First-principles data

Q: What does ωB97M-V//r2SCAN+rVV10 give for the reaction SiH4(g) → SiH3* + H* (dissociative adsorption; SiH3 goes to the P atom and H to the In atom) at two bonded surface atoms (bare In and bare P) on clean InP(111)A-2×2 (1.80 nm² cell) (remark: not checked against measurements)?
A: The adsorption energy before reaction (negative if bound) is -0.28 eV, the reaction energy (from the separated reactants to the product) is -0.11 eV and the reaction energy (from the separated reactants to the product, at the best site found) is -0.44 eV.

Task: estimate the HSE06 result for the vacancy–Y complex (V_O–Y_Hf) in ordered Hf0.5Zr0.5O2 (space group Pc, No. 7) (alloy with ordered site occupancies, energetically preferred defect structure taken separately for each charge) (remark: the supercell may bias an open shell's anisotropy; not checked against measurements).
Answer: lowest principal value of the elastic dipole (positive if it expands the crystal) (charge 0) 4.5 eV, middle principal value of the elastic dipole (positive if it expands the crystal) (charge 0) 5.2 eV and highest principal value of the elastic dipole (positive if it expands the crystal) (charge 0) 8.1 eV

Q: What does HISS give for H_i near the interfaces of the ZrO2/SiO2/Si(001) stack (at 2.1 Å from interface 2 into a-SiO2 (first a-SiO2/ZrO2 interface), q = +1: bonded to 1 O, q = -1: bonded to 1 Zr) (remark: one site in one model; the same calculation in HSE06 missed its lab check)?
A: The effective correlation energy U (charge 0) is -4.27 eV.

Q: What does ωB97M-V//ωB97X-D3(BJ) give for the vapor-phase ligand metathesis of NbF5 with SiCl(CH3)3 giving NbClF4 and SiF(CH3)3?
A: The Eckart tunneling factor at the highest transition state (100 °C) is 1, the Eckart tunneling factor at the highest transition state (200 °C) is 1, the Eckart tunneling factor at the highest transition state (300 °C) is 1 and the Eckart tunneling factor at the highest transition state (400 °C) is 1.

Task: estimate the DD-r2SCAN result for Co on Y's site in cubic Y2O3 (space group Ia-3) (on the Y site with 6 O neighbours at a mean 2.28 Å, net spin 6 μB at charge +2 and 5 μB at charge +1, in a metastable form at charge +1) (remark: the same atoms are lower as another defect; the spin is unsure; a lower electronic state was found; the host also self-traps holes; from an extrapolated curve; such barriers missed their lab check, and real ones can be far lower).
Answer: classical capture barrier from the configuration-coordinate curves (hole capture at charge +1) 0.01 eV

Task: estimate the RPBE on rescaled r2SCAN geometries result for the Ar interstitial in TaN (tantalum mononitride) (space group P-6m2, No. 187) (Ar occupying the site of a dislodged N atom, at 1 bar Ar partial pressure, if no compound precipitates) (remark: not checked against measurements; the small cell strains the interstitial, raising its energy; a lower, broken-up form of the interstitial isn't counted).
Answer: log10 of the solubility in Ar atoms per host atom (100 °C) -235.5, log10 of the solubility in Ar atoms per host atom (400 °C) -133.6 and log10 of the solubility in Ar atoms per host atom (800 °C) -86.4

Task: estimate the r2SCAN result for an O atom (bonded to 2 In and 2 Zn; 2.57 Å from the defect) at an O vacancy holding one H (charge +1; as H on metal; the missing O was bonded to 3 In and 1 Zn; nearest metals In at 2.0 Å, Zn at 2.3 Å, In at 2.4 Å, In at 2.5 Å and Zn at 2.8 Å) in amorphous In-Ga-Zn oxide (In:Ga:Zn = 2:1:3) (remark: such values missed their lab check; a learned potential made the glass; the sign means little, as η is near 1).
Answer: quadrupole coupling C_Q of ¹⁷O -1.88 MHz and field-gradient asymmetry η 0.98

Q: What does HSE06+D3(BJ) give for an O vacancy near the interface of amorphous HfO2 on monolayer WS2 (6.1 Å into the amorphous HfO2 from interface 2, at a site bonded to 3 Hf) (remark: one site in one model; one charge is only metastable; a nearby site is lower; a lower state of another sort isn't counted; not converged with the cell's size; a lower structure may be missing; this method missed its lab check; includes rebonding)?
A: The vertical level above valence band of monolayer WS2 (charge +1 to +2) is 1.09 eV, the relaxation energy after the vertical transition (charge +1 to +2) is 2.12 eV and the mass-weighted displacement ΔQ between the charge states (+2/+1) is 15.0 amu^½ Å.

Task: estimate the r2SCAN+rVV10 result for Ir on Ge's site in Ge4Se3S (space group P-1) (an ordered alloy, on the 2i site with 1 S + 2 Se neighbours at a mean 2.53 Å).
Answer: Bader charge of the Ir atom (defect charge +1) 0.11 e, Bader charge of the Ir atom (defect charge 0) 0.01 e, Bader charge of the Ir atom (defect charge -1) -0.11 e, Bader charge of the Ir atom (defect charge -2) -0.22 e and Bader charge of the Ir atom (defect charge -3) -0.35 e

Task: estimate the HISS result for Bi replacing Si in sinoite (disilicon dinitride oxide) (net magnetization 1 μB (q = 0), 0 μB (q = -1)) (remark: such values missed their lab check).
Answer: vertical emission energy if radiative (electron capture at charge 0) 3.23 eV, vertical photoionization energy (electron release from charge -1) 5.64 eV, vertical emission energy if radiative (hole capture at charge -1) 1.79 eV and vertical photoionization energy (hole release from charge 0) 4.20 eV

Q: What does rev-vdW-DF2 give for NH2NH adsorbed on the (111) surface of Rh precovered with 2.5 Me-amd per nm² (1.57 nm² cell, Me-amd: N,N'-dimethylacetamidinate) (remark: this method missed its lab check on clean surfaces)?
A: The formation energy (against NH3(g) and H2(g)) is 0.72 eV.

Q: What does ωB97M-V/SMD//B3LYP-D4 give for water-induced Zr–O bond scission in aqueous Zr(OH)3-OZr(OH)3 (a molecular model of ZrO2) (hydrolytic cleavage in neat water with 4 additional explicit waters) (remark: this method missed its lab check; the metal has fewer neighbors than in many solids, so may react far more easily than its film; the metal may hold too few waters; ωB97M-V's barriers on metals are below measured ones; forms with a further bridge, which can be much lower, were left out)?
A: The gas-phase electronic part of the Gibbs energy barrier at 25 °C is 39.4 kJ/mol, the continuum solvation part of the Gibbs energy barrier at 25 °C is 15.6 kJ/mol, the zero-point part of the Gibbs energy barrier at 25 °C is -4.0 kJ/mol, the thermal enthalpy part of the Gibbs energy barrier at 25 °C is -1.7 kJ/mol and the entropic (-TΔS) part of the Gibbs energy barrier at 25 °C is 1.8 kJ/mol.